Simulation summary

Formula	Space group	Functional	Remark	Mixing energy relative to Ge2ZnO2Cl2 and Ge2ZnO2Br2 in the C2/m structure [meV atom⁻¹]
Ge4Zn2O4BrCl3	P1	r2SCAN+rVV10	-	1.062
Ge2ZnO2BrCl	P-1	HSE06	doubtful: it includes the strain energy of another functional's geometry	-0.256